Computed values

Task: estimate the DFT-r2SCAN result for MnAl2 [#62].
Answer: unscreened plasma energy of the conduction electrons 2.52 eV, minimum Drude plasma frequency over polarization directions 2.26 eV, lowest plasmon energy 17.34 eV, solar absorptivity of the opaque material 43 %, T_lum (film thickness 10 nm) 19 % and spectral width of the indefinite-permittivity range 0.00 eV

Q: What does DFT-r2SCAN give for Zr5ZnAs3 [#193]?
A: The unscreened plasma energy of the conduction electrons is 2.82 eV, the minimum Drude plasma frequency over polarization directions is 2.61 eV, the lowest plasmon energy is 18.18 eV, the quasi-static Q_LSPR (−ε1/ε2) at 633 nm is 0.06, the solar absorptivity of the opaque material is 43 % and the T_lum (film thickness 10 nm) is 24 %.